Within r2SCAN, the (H_{i}–O_{i}) defect complex in diamond cubic silicon (charge +1, Cs symmetry, local vibrational mode: the 4th highest of 4) is found to have an isotope shift of the harmonic wavenumber (¹⁸O in place of ¹⁶O at the defect's O) of -7.8 cm-1. Within r2SCAN, Cl on C's site next to Si on C's site in 4H-SiC [P63mc] (4H polytype, charge +3, C1 symmetry, local vibrational mode: the 2nd highest of 2, in a phonon gap) (remark: its lab check passed, but had no case like this) is found to have an isotope shift of the harmonic wavenumber (³⁰Si in place of ²⁸Si at the defect's Si) of -10.5 cm-1 and an isotope shift of the harmonic wavenumber (³⁰Si in place of ²⁸Si at a Si 2.14 Å from the defect's Si) of -5.6 cm-1. Within r2SCAN, the (C_{Al}–C_{Al}) defect complex in α-aluminum oxide (charge +2, Ci symmetry, local vibrational mode: the highest of 6, shared by the defect's C and C) (remark: its lab check passed, but had no case like this) is found to have an isotope shift of the harmonic wavenumber (¹³C in place of ¹²C at both of the defect's C) of -41.9 cm-1. Li on Ga's site next to Sn on Ga's site in wurtzite GaN [P63mc] (charge 0, C1 symmetry, local vibrational mode: the 3rd highest of 5, in a phonon gap) was studied in r2SCAN (remark: its lab check passed, but had no case like this), where its isotope shift of the harmonic wavenumber (⁶Li in place of ⁷Li at the defect's Li) equals 7.9 cm-1. Within r2SCAN, B on Si's site next to interstitial Cu in alpha-quartz SiO2 [P3221] (charge +1, C1 symmetry, local vibrational mode: the highest of 3) (remark: its lab check passed, but had no case like this; may lie within the host's longitudinal optical band) is found to have an isotope shift of the harmonic wavenumber (¹⁰B in place of ¹¹B at the defect's B) of 25.8 cm-1 and an isotope shift of the harmonic wavenumber (¹⁸O in place of ¹⁶O at an O 1.39 Å from the defect's B) of -12.1 cm-1. Within r2SCAN, a vacancy of O next to interstitial H in monoclinic HfO2 [P21/c] (charge -2, at a 4-fold site of O, C1 symmetry, local vibrational mode: the highest of 3) is found to have an isotope shift of the harmonic wavenumber (D in place of the defect's H) of -433.1 cm-1 and a harmonic H/D wavenumber ratio (D in place of the defect's H) of 1.404. Within r2SCAN, the (Ti_{Si}–H_{i}) defect complex in β-silicon nitride [No. 176] (charge -2, Cs symmetry, local vibrational mode: the highest of 7) is found to have an isotope shift of the harmonic wavenumber (¹⁵N in place of ¹⁴N at an N 2.12 Å from the defect's H) of -1.1 cm-1.